First-principles data

gaseous RhF5
functional: ωB97M-V//ωB97X-D3(BJ)
ground-state spin multiplicity: 3

amorphous In-Ga-Zn oxide (In:Ga:Zn = 1:2:1), Ga atom (neighbours O at 1.80, 1.90, 1.92, 2.02 and 2.20 Å; H at 2.19 Å; nearest metal In at 2.99 Å; 2.19 Å from the defect) at interstitial H (charge 0; as H on metal; nearest metals Zn at 1.8 Å, Ga at 2.2 Å, In at 3.2 Å, In at 3.3 Å and Ga at 3.3 Å)
functional: r2SCAN meta-GGA
remark: a learned potential made the glass; the structure isn't a minimum in HSE06; this method's Ga and In couplings were 30 to 70% too small in two measured radicals; the isotropic part lacks core polarization; this form is never the stable one in HSE06
isotropic hyperfine parameter for ⁶⁹Ga: -107 MHz
smallest-magnitude principal value of the ⁶⁹Ga hyperfine tensor: -98.0 MHz
principal value of A(⁶⁹Ga) with the second-largest magnitude: -109 MHz
largest-magnitude principal value of the ⁶⁹Ga hyperfine tensor: -113 MHz

gas-phase reaction WCl4(NH2)2 → WCl4(NH2) + NH2
functional: ωB97M(2)//PBE0-D3(BJ)
remark: not checked against measurements
bond dissociation enthalpy at 298 K: 220.1 kJ mol⁻¹

aqueous [Ti(H2O)6]³⁺ ion, six-coordinate octahedral, total spin 1/2
functional: ωB97M-V/SMD//B3LYP-D4 with no outer waters
orbital energy of the HOMO: -10.042 eV
lowest unoccupied molecular orbital (LUMO) energy (state may be diffuse): -0.329 eV
solvation free energy (continuum model): -1933.4 kJ mol⁻¹
electric dipole moment with respect to the center of mass: 1.30 D